Computed values

HISS run on zinc-blende gallium(III) arsenide, Au substituting for Ga, net magnetization 3 μB (q = +1), 2 μB (q = 0) (remark: the spin is unsure; such values missed their lab check) finished: Franck–Condon relaxation energy in charge state +1 after a vertical transition from charge state 0 = 0.15 eV, Huang–Rhys factor for lattice relaxation after the charge-state change 0 → +1, evaluated in charge state +1 = 12, effective phonon energy at charge +1, +1/0 configuration coordinate = 12 meV, Franck–Condon relaxation energy in charge state 0 after a vertical transition from charge state +1 = 0.15 eV, Huang–Rhys factor for lattice relaxation after the charge-state change +1 → 0, evaluated in charge state 0 = 12, effective phonon energy at charge 0, +1/0 configuration coordinate = 12 meV
DFT (r2SCAN) run on amorphous In-Ga-Zn oxide (In:Ga:Zn = 3:1:2), O atom (bonded to 1 In and 2 Ga; 3.95 Å from the defect) at an O vacancy holding one H (charge -1; as H on metal; the missing O was bonded to 1 In and 2 Zn; nearest metals Zn at 1.8 Å, Zn at 2.0 Å, In at 2.1 Å, In at 3.3 Å and Ga at 3.4 Å) (remark: not checked against measurements; a learned potential made the glass; it may ionize in a larger cell; metals trap two of the electrons, and in HSE06 such forms are almost never as stable as charge +1; without the cell's charged background, about 0.2 eV higher per unit of positive charge; with the core hole its sign may differ) finished: initial-state ΔBE(O 1s) vs. the O mean in the defect-free film = -0.35 eV, change in the atom's initial-state O 1s binding energy on introducing the defect = -0.51 eV
optB86b-vdW on r2SCAN geometries run on ZrSi2 (zirconium disilicide) (Cmcm, No. 63), vacancy-mediated Ir diffusion, Si-site substitution with a V_Si partner, c < a < b setting (remark: the same calculation in r2SCAN missed its lab check) finished: diffusion activation energy at constant vacancy concentration = 1.73 eV
DFT (r2SCAN) run on rutile germanium oxide, H–vacancy defect pair (H_i–V_Ge), charge -3, Cs symmetry, atom: the defect's H, with 1 O as neighbours finished: on-site IFC along the stiffest principal axis (rest of the lattice fixed) = 39.7 eV/Å², on-site force constant along the intermediate principal axis (all other atoms fixed) = 5.00 eV/Å², on-site force constant along the softest direction (all other atoms fixed) = 0.63 eV/Å², EZP(H) − EZP(D) in the harmonic approximation = 85 meV
LC-ωPBE-D3(BJ)/SMD//B3LYP-D4 run on conversion of [Si(O)(OSiH3)3]⁻ and H2O to [Si(O)(OH)(OSiH3)2]⁻ and SiH3(OH) in water, 1 M undissociated species in pure water, implicit solvent only (remark: checked against only a few measurements) finished: ΔG_rxn at 25 °C = 11.1 kJ/mol
ωB97M-V/C-PCM//B3LYP-D4 run on the aqueous oxidation of the Si-H bond of SiH3-H by peracetic acid with HF, 3 further explicit waters, etchant at 1 mol/L, its parts already together, one-step oxidation (remark: this method missed its lab check; the change with temperature is unreliable) finished: lg(k/s⁻¹) per bond from Eyring theory at 80 °C and c(preassociated etchant) = 1 mol/L = -10.7
rev-vdW-DF2 run on subsurface interstitial O under the Ni/Si-terminated NiSi(010) surface, axes b < a < c, the most weakly bound atom of an adsorbed layer of 10.4 O atoms/nm² (6 per cell), with the others left on the surface, most stable site up to 2.15 Å deep (remark: a whole plane shifted sideways, so it may depend on the slab's size; metastable, as a structure with another adatom moved lies lower) finished: lowest of three vibrational eigenfrequencies with only the O atom free to move = 328 cm^-1, ν_mid(O) (middle of 3 modes, fixed host) = 388 cm^-1, frozen-host frequency of the hardest of the three vibrational modes of the oxygen atom = 689 cm^-1
LAK on r2SCAN geometries run on amorphous phase of In-Ga-Zn-O with 1:2:1 cation stoichiometry, O atom (bonded to 1 In, 1 Ga and 1 Zn; 3.86 Å from the defect) at interstitial H (charge -1; as H on metal; nearest metals Ga at 1.6 Å, Ga at 2.7 Å, Zn at 2.7 Å, Zn at 3.0 Å and Zn at 3.3 Å) (remark: such values missed their lab check; a learned potential made the glass; usually not the lowest form at this charge) finished: ¹⁷O quadrupolar coupling constant C_Q = 4.57 MHz
DFT (PBEsol) run on α-cristobalite SiO2(101) with 4.9 single silanols per nm², band of the rock of CH3 bonded to Al (mixed with the motion of the slab's own bonds; the higher in wavenumber of 2 such; 2 modes per cell) at the reacting site after the step Hf-O-H* + AlMe3 → Hf-O-AlMe2* + CH4 (earlier: HfCl4 binds at O-H and loses Cl as HCl, then H2O replaces the grafted group's Cl with OH, releasing HCl (three times)), 1.6 nm² cell (remark: not checked against measurements; the product may have lower forms; less sure, as it couples to atoms that were held; rough, from few k-points) finished: total in-plane IR intensity per cell (both components added) = 250 km/mol
r2SCAN on r2SCAN+rVV10 geometries run on Si0.5Ge0.5(100)-p(2×2) (clean, asymmetric-dimer model), Cl atom (bonded to Si of the surface) of reacted SiCl4 (split into Cl3Si (on Ge) and Cl (on Si)), 0.82 nm⁻² coverage (remark: one random arrangement of the alloy; other products may be lower) finished: Bader effective charge of chlorine in the ground state = -0.76 e, final-state Bader charge of Cl, including the core-hole charge = -0.03 e, gain in QTAIM electron population of the adsorbate due to the core hole (exaggerates the charge transfer) = 0.19
rev-vdW-DF2 run on uncovered (111) face of iridium, band of the C-H stretch of CH3 bonded to N (the higher in wavenumber of 2 such; 4 modes per cell) at the reacting site after the step Hf(NMe2)4 → Hf(NMe2)3* + NMe2*, cell covering 1.0 square nanometres (remark: the product may have lower forms) finished: mean bond distance of the stretching bonds = 1.108 Å
hybrid DFT (HSE06) run on elemental silicon-I, S–In defect pair (S_Si–In_Si), ground-state structure at each charge state q finished: P_min (q = 0), lowest principal value of the elastic dipole tensor Pij (P > 0 for expansion) = 2.8 eV, middle principal value of the elastic dipole tensor Pij at q = 0 (positive = expands the crystal) = 7.6 eV, elastic dipole tensor, max. principal value (q = 0, > 0 for expansion) = 7.6 eV
HSE06 on r2SCAN+rVV10 geometries run on Zn and Hf co-doped wurtzite AlN (16.7% and 16.7% of cation sites, respectively), (0001) thin film, +2% epitaxial strain, one Al32Zn8Hf8N48 SQS supercell, lowest unconstrained path found for ferroelectric switching of 48 f.u. finished: calculated bandgap energy (at the transition state) = 3.2 eV
RPBE//rev-vdW-DF2 run on reaction Rh(MeCp)(chd)* + O* → Rh(MeCp)* + cyclo[CH(O)CHCH2CH2CHCH]* on Rh(100), chd: 1,3-cyclohexadiene (remark: an adsorbed state has a lower form, perhaps behind a barrier; the path may rise further; only an estimate, as no saddle converged) finished: ETS − EIS, with the reactants adsorbed separately as the initial state = 1.00 eV
DFT (r2SCAN) run on Mo atom dissolved interstitially in amorphous Ga2O3, q = +4 e, Fermi level in mid-gap, arithmetic mean over the global-minimum sites of the cells (remark: not checked against measurements; a learned potential made the glass; charge or spin leaves the guest in some cells) finished: solution energy relative to bulk Mo = -2.76 eV
HSE06 ΔSCF on r2SCAN+rVV10 geometries run on hydroxyl-terminated beta-Ga2O3 (010) surface carrying 5.8 OH/nm² at terminal sites and 5.8 OH/nm² at bridging sites, Zr atom (in C9H17N2Zr; bonded to 2 N and 5 C, and to 3 O of the surface) of the adsorbed product of the step O-H* + ZrCp(NMe2)3 → O-Zr(C5H5)(NMe2)2* + HNMe2, 0.73 nm⁻² coverage (remark: not checked against measurements; the product may have lower forms; less sure for a transition metal in a compound) finished: shift in Zr 3d5/2 binding energy from Zr bonded to 3 N and 5 C in gas-phase ZrCp(NMe2)3 = 0.77 eV
HSE06 on r2SCAN geometries run on amorphous Ga-Zn-O with Ga:Zn = 5:1, O atom (bonded to 3 Ga; 3.92 Å from the defect) at an O vacancy (charge +2; the missing O was bonded to 3 Ga; nearest metals Ga at 2.3 Å, Ga at 2.3 Å, Ga at 2.9 Å, Ga at 3.0 Å and Zn at 3.3 Å) (remark: such values missed their lab check; a learned potential made the glass; includes a lasting rearrangement of the glass) finished: ¹⁷O quadrupolar coupling constant C_Q = 5.90 MHz
ωB97M-V//ωB97X-D3(BJ) run on gas-phase protolysis Pt(CH3)3Cp + HBr → Pt(CH3)2CpBr + CH4 (remark: this method missed its lab check on activation energies) finished: singlet TS enthalpy at 298 K with respect to the isolated reactants (step 2 of 2) = 94.3 kJ/mol
DFT (r2SCAN) run on monoclinic ZrO2 (P21/c), Nb on Zr's site next to Si on Zr's site, charge 0, C1 symmetry finished: average distance between the defect Si atom and 3 neighboring O atoms = 1.657 Å, total spin moment m_spin = 1 μ_B
HSE06 on r2SCAN geometries run on Sb2Te3, recoiling Sb atom, tetradymite structure, bonded to 6 Te, 140-atom cell at 0 K, at r2SCAN+rVV10's lattice, kicked along [-0.49 -0.51 1 -0.26], 24° from pointing at a bonded neighbour, on a line that passes 1.3 Å from the Te atom 2.9 Å ahead, one trajectory after a recoil of 13.1 eV (remark: not checked against measurements) finished: trajectory's peak potential energy above that of the defect-free crystal = 9.39 eV
DFT (r2SCAN) run on anatase titania (I41/amd, No. 141), Cr substituting for Ti, net magnetization 2 μB (q = 0), 3 μB (q = -1) (remark: the carrier changes its orbital on the way; from an extrapolated curve; such barriers missed their lab check, and real ones can be far lower) finished: classical activation energy for electron capture at charge 0, from the CC diagram = 0.00 eV
DFT (r2SCAN) run on Ti5Si3 (pentatitanium trisilicide) (P63/mcm, No. 193), V_Ti–N complex, lowest-energy Ti site, N with 5 Ti neighbours, energy includes V_Ti formation, referenced to gaseous N2 and elemental Ti (remark: not checked against measurements; a site further from the vacancy may bind it more) finished: heat of solution without zero-point correction = 0.09 eV, ZPE-corrected solution energy = 0.10 eV
r2SCAN+rVV10 run on a parallel bilayer of H-WTe2 on HfS2 sliding from AbC AbA to AbC BcB stacking, sites lettered from the bottom, anions in capitals, strained to a common lattice (remark: not checked against measurements; rough, as the gap is nearly or fully closed) finished: change in the electrostatic potential rise from the vacuum below to the vacuum above = -17.8 mV, switchable out-of-plane polarization P_2D (half the absolute change in dipole per area) = 0.079 pC/m, interlayer binding energy (in AbC AbA stacking) = 19.33 meV/Å², sliding barrier (out of AbC AbA stacking) = 17.05 meV per unit cell, sliding barrier per area (out of AbC AbA stacking) = 1.534 meV/Å², sliding barrier (out of AbC BcB stacking) = 11.32 meV per unit cell
r2SCAN-D4/SMD//B3LYP-D4 run on the aqueous cleavage of the W-O bond of WO2(OH)-OWO2OH (a cluster model of WO3) by HCl, 3 further explicit waters, etchant at 1 mol/L, its parts already together, an alternative to the lowest path found, a path on which the metal first binds the new group (remark: this method missed its lab check; the metal has fewer neighbors than in many solids, so may react far more easily than its film; the metal may hold too few waters; ωB97M-V's barriers on metals are below measured ones; forms with a further bridge, which can be much lower, were left out) finished: largest free energy barrier at 25 °C measured from the reactants or any preceding minimum = 49.0 kJ/mol
rev-vdW-DF2 run on W in place of one Ti atom 0.4 Å below the Si/Ti-terminated TiSi(210) surface, axes b < c < a (remark: not fully relaxed) finished: height h of W above the top atoms of the bare surface = -0.62 Å, W displacement from the ideal lattice site = 0.21 Å, W–Si nearest-neighbour distance = 2.42 Å, W–Ti nearest-neighbour distance = 2.74 Å, q_Bader(W) = -0.04 e, largest shift in a host atom's position = 0.09 Å
transition-state theory on r2SCAN+rVV10 run on otherwise bare InN(10-10), reaction H2O(g) + H* → OH* + H2(g) (exchange with a surface group; the molecule's H atom bonds to the surface group's H atom, and the rest of the molecule stays on the surface) at a surface In atom, cell cross-section 1.61 nm² parallel to the surface (remark: not checked against measurements) finished: log10 of the reaction rate per free site in s⁻¹ from the gas at 1 Torr and 400 °C = 3.3, log10 of the reaction rate per free site in s⁻¹ from the gas at 1 Torr and 550 °C = 3.3, log10 of the reaction rate per free site in s⁻¹ from the gas at 1 Torr and 700 °C = 3.4, log10 of the rate constant in s⁻¹ from the adsorbed state at 400 °C = 7.1, log10 of the rate constant in s⁻¹ from the adsorbed state at 550 °C = 8.2, log10 of the rate constant in s⁻¹ from the adsorbed state at 700 °C = 9.0
binary-encounter-Bethe (BEB) theory on G0W0 levels//ωB97X-D3(BJ) run on gaseous MgCl(OEt), name: chloro(ethoxo)magnesium (remark: not checked against measurements) finished: total electron impact ionisation cross-section at 12 eV = 0.450 Å², total electron impact ionisation cross-section at 15 eV = 2.16 Å², total electron impact ionisation cross-section at 20 eV = 5.41 Å², total electron impact ionisation cross-section at 30 eV = 9.82 Å², total electron impact ionisation cross-section at 50 eV = 13.3 Å², total electron impact ionisation cross-section at 70 eV = 13.9 Å²
r2SCAN-D4/SMD//B3LYP-D4 with no outer waters run on the aqueous conversion of [Cr(C6H4O2)(OH)(H2O)3] (octahedral, quartet, ligand bound by 2 phenolic O) to [Cr(C6H5O2)(OH)2(H2O)3] (octahedral, quartet, ligand bound by 1 phenolic O, protonated at phenolic O), balanced by liquid water; ligand, in any protonation state: catecholate (remark: not checked against measurements) finished: ΔG° at 25 °C = 25.6 kJ/mol
DFT (r2SCAN) run on Zn_Ni substitutional defect in amorphous Ni55W45, unweighted average over sites (remark: a learned potential made the glass) finished: q_Bader(Zn) = -0.02 e, Zn Bader volume = 11.3 Å^3, μ(Zn) = 0 μ_B, dNN of Zn = 2.35 Å
r2SCAN+rVV10 run on polar o-HfO2 co-doped on the cation sublattice with Al (12.5%) and Mo (6.25%), stress-free, single Hf26Al4Mo2O64 special quasirandom structure, collective polarization reversal through the nonpolar tetragonal intermediate (remark: the tetragonal structure is distorted) finished: mean anion displacement relative to the cations = 0.419 Å, average effective charge carried by an anion during switching = -1.90 e
CCSD(T)//ωB97X-D3(BJ) run on gas-phase dissociation ZrF3(NMe2) → ZrF2(NMe2) + F (remark: not checked against measurements) finished: bond dissociation energy at 0 K = 6.67 eV
HISS + transition-state theory with a kT/h prefactor run on near-interface N-Ga3 dangling bond for Al2O3 on GaN(0001), 1.0 Å into the GaN from interface 2, the N face, (000-1), of GaN against Al2O3, total charge 0, reaction: N-H → bare N + H on a nearby anion (remark: one path at one site in one model; not checked against measurements) finished: log10 of the ZPE-corrected forward rate constant in s⁻¹ at 125 °C = -6.0, log10 of the ZPE-corrected forward rate constant in s⁻¹ at 400 °C = 1.9